First-principles data

HSE06 run on Rb₂TlBr₃ (space group Immm) finished: a-axis length = 4.880 angstrom, lattice parameter b = 6.888 angstrom, unit-cell edge length c = 14.63 angstrom, D_calc = 4.154 g cm⁻³, average nearest-neighbor distance ⟨dNN⟩ = 3.425 angstrom, shortest nearest-neighbor distance = 3.405 angstrom